DFT results

With r2SCAN+rVV10+SOC, we obtain for Hg incorporated on the B sublattice (site 3 of 5) in B5 Ga1 P6 (P1) (substituted fraction x = 1/10) (remark: doubtful: it includes the strain energy of another functional's geometry) a ΔE_sub of 3.23 eV.
With r²SCAN, we obtain for Cr incorporated on the Mo sublattice in Al4 Cu1 Mo1 (P4/mmm) (substituted fraction x = 1/4) a ΔE_sub of 0.05 eV.
With SevenNet-l3i5 (machine-learned potential), we obtain for Te incorporated on the S sublattice in Cd1 In2 S2 Se2 (C2) (substituted fraction x = 1/10) a ΔE_sub of 0.41 eV.
With r²SCAN, we obtain for Bi incorporated on the Sb sublattice in Pt9 Sb1 Y2 (P4/mmm) (substituted fraction x = 1/4) a ΔE_sub of 0.68 eV.